{"formula": "Aurivillius-phase SrBi2Ta2O9", "sg": "Cmc21", "case": "Cr on Ta's site", "xc": "r²SCAN", "d_NN(Cr–O) at q = +1 [Å]": 1.66, "Δr(Cr) from the lattice site, q = +1 [Å]": 0.19, "d_NN(Cr–O) at q = -2 [Å]": 1.96, "Δr(Cr) from the lattice site, q = -2 [Å]": 0.08}
{"formula": "C-type dysprosium sesquioxide", "case": "chromium at an interstitial site (Cr_{i})", "xc": "r²SCAN", "remark": "this charge state isn't settled", "d_NN(Cr–O) at q = 0 [Å]": 1.95}